Computed values

## strontium nickelate [R-3m, rhombohedral]
r2SCAN results
lattice parameter a: 5.371 Å
lattice parameter c: 6.580 Å
ρ: 5.889 g/cm3
average nearest-neighbour interatomic distance: 2.056 Å
mean Ni–neighbor distance (6 nearest neighbors): 1.899 Å

## Zr2Fe2In [P4/mbm], Ta substituting for Zr, 1 in 12
r2SCAN results
lattice parameter a: 7.219 Å
lattice parameter c: 3.434 Å
avg. dopant–NN distance (6 neighbors): 2.661 Å
atomic volume change ΔΩ/Ω0: -1.094 %